DFT results

| formula | symmetry | system | method | remark | result | expt. |
|---|---|---|---|---|---|---|
| Sn<sub>2</sub>GaNiO<sub>6</sub> | #146 | - | CHGNet 0.3.0 (machine-learned potential) | without LO-TO splitting | top zone-centre optical mode 457 cm-1 | - |
| WPO<sub>4</sub>F | #15 | - | r2SCAN-L | - | calculated energy gap 0.0 eV | - |
| rock salt zinc monosulfide | #225 | - | HSE06 hybrid DFT | - | calculated energy gap 0.7 eV | ZnS (sphalerite, F-43m): band gap 3.6 eV |
| Mo<sub>2</sub>Y<sub>2</sub>O<sub>7</sub> pyrochlore | - | at 5 GPa | r2SCAN meta-GGA | - | total magnetic moment per atom 0.4 μB/atom | - |
| Hg<sub>4</sub>STe<sub>3</sub> | #156 | - | PET-OMat-S (machine-learned potential) | without LO-TO splitting | top zone-centre optical mode 224 cm-1 | - |
| PdCo<sub>4</sub>Pt<sub>2</sub> | #160 | - | MACE-MPA-0 (machine-learned potential) | without LO-TO splitting | top zone-centre optical mode 233 cm-1 | - |
| MoAg<sub>4</sub>Te<sub>4</sub> | #121 | - | r2SCAN meta-GGA | - | total magnetic moment per atom 0.2 μB/atom | - |
| ZnBa<sub>3</sub>O<sub>4</sub> | #167 | - | DFT (PBEsol) | - | average volume per atom 18 Å3/atom | - |